formula & space group & case & theory & remark & result \\
\hline
Na4SrCS & P-6m2 & - & LDA & - & density of states within about 0.2 eV of the Fermi energy 0.227 states/eV per atom \\
trigonal Nb2TiSiC4 & No. 156 & - & LDA (VWN) & - & density of states within about 0.2 eV of the Fermi energy 0.492 states/eV per atom \\
cubic Zr7AlN2 & No. 225 & - & revTPSS & - & density of states within about 0.2 eV of the Fermi energy 0.876 states/eV per atom \\
rhombohedral TaMoS2Se2 & No. 160 & - & rev-vdW-DF2 & - & density of states within about 0.2 eV of the Fermi energy 0.444 states/eV per atom \\
monoclinic Ti2PtTe6 & No. 12 & external pressure of 6 GPa & r²SCAN+D3(BJ) & - & density of states within about 0.2 eV of the Fermi energy 0.511 states/eV per atom \\
hexagonal HfMnC & No. 189 & -2.4% (0001) biaxial strain & LDA (VWN) & - & density of states within about 0.2 eV of the Fermi energy 0.692 states/eV per atom \\
orthorhombic Ca2TaO3 & No. 71 & external pressure of 8 GPa & r²SCAN & - & density of states within about 0.2 eV of the Fermi energy 0.367 states/eV per atom \\
hexagonal PtGe & No. 194 & constrained to the ZrGe lattice & HSE06 & - & density of states within about 0.2 eV of the Fermi energy 0.377 states/eV per atom \\
Zn2InSb2 & I4/mmm & -1.2% biaxial strain in the (110) plane & vdW-DF3-opt1 & - & density of states within about 0.2 eV of the Fermi energy 0.352 states/eV per atom; strain energy E_s 0.907 meV per atom; mean biaxial stress (tension positive) -0.465 GPa \\
NiAs-type ScTe & P63/mmc & - & PBEsol & - & density of states within about 0.2 eV of the Fermi energy 0.800 states/eV per atom \\
tetragonal CdPtPd2 & No. 123 & - & HSE06 & - & density of states within about 0.2 eV of the Fermi energy 0.569 states/eV per atom; mean magnitude of the group velocity on the Fermi surface 5.884 10⁵ m/s; G_H 40.51 GPa; VRH Young's modulus 112.2 GPa; C11 200.8 GPa; C12 125.8 GPa \\
monoclinic TiVPd4 & No. 12 & - & r²SCAN & - & density of states within about 0.2 eV of the Fermi energy 0.858 states/eV per atom; G_H 56.30 GPa; VRH Young's modulus 153.9 GPa; isotropic Poisson ratio (VRH) 0.367; v_L (polycrystal) 5.190 km/s; transverse elastic wave velocity in the polycrystal 2.379 km/s \\
rhombohedral Mg2Sc2Pt3 & No. 166 & +3% (0001) biaxial strain & HSE06 & - & density of states within about 0.2 eV of the Fermi energy 0.469 states/eV per atom \\
cubic Ir7In & No. 225 & constrained to the Pt7In lattice & PBEsol+SOC & doubtful & density of states within about 0.2 eV of the Fermi energy 1.018 states/eV per atom \\
tetragonal Fe2NiPt & No. 123 & - & r²SCAN & - & density of states within about 0.2 eV of the Fermi energy 0.610 states/eV per atom; mean magnitude of the group velocity on the Fermi surface 4.908 10⁵ m/s; spin polarization near the Fermi level -55.74 %; G_H 81.81 GPa; VRH Young's modulus 215.7 GPa; C11 246.0 GPa \\
monoclinic Hf2PtGe & No. 11 & (001) biaxial strain, ε_∥ = +1.5%, ε_⊥ = 0 & r²SCAN & - & density of states within about 0.2 eV of the Fermi energy 0.566 states/eV per atom; strain energy E_s 9.785 meV per atom; mean biaxial stress (tension positive) 5.280 GPa \\
monoclinic Hf2SiGe3 & No. 5 & - & OFR2 & - & density of states within about 0.2 eV of the Fermi energy 0.320 states/eV per atom \\
NiCu & Pm-3m & - & PBEsol+SOC & - & density of states within about 0.2 eV of the Fermi energy 1.652 states/eV per atom; maximum site-projected spin moment 0.158 Bohr magnetons; maximum absolute local orbital moment 0.022 Bohr magnetons \\
monoclinic Mn2Hg2SeTe3 & No. 8 & - & r²SCAN & - & density of states within about 0.2 eV of the Fermi energy 0.046 states/eV per atom; spin polarization near the Fermi level 64.19 %; maximum site-projected spin moment 4.421 Bohr magnetons \\
tetragonal Ru5Ni4 & No. 139 & - & PBEsol & - & density of states within about 0.2 eV of the Fermi energy 1.139 states/eV per atom \\
Fe5CoNi & Cm & -1.5% biaxial strain in the (100) plane & r²SCAN & - & density of states within about 0.2 eV of the Fermi energy 0.631 states/eV per atom; spin polarization near the Fermi level -59.79 %; maximum site-projected spin moment 2.885 Bohr magnetons; strain energy E_s 5.457 meV per atom; mean biaxial stress (tension positive) -4.929 GPa \\
CsCl-type AgLa & No. 221 & - & r²SCAN & doubtful: the average over energy may be far from the value at the Fermi level itself, and can even change the other way & density of states within about 0.2 eV of the Fermi energy 0.839 states/eV per atom \\
rhombohedral Sc2FeCo3 & No. 166 & - & TASK & - & density of states within about 0.2 eV of the Fermi energy 0.644 states/eV per atom; spin polarization near the Fermi level -59.67 %; maximum site-projected spin moment 2.637 Bohr magnetons \\
tetragonal NbMo7 & No. 123 & external pressure of 20 GPa & MS0 & - & density of states within about 0.2 eV of the Fermi energy 0.486 states/eV per atom \\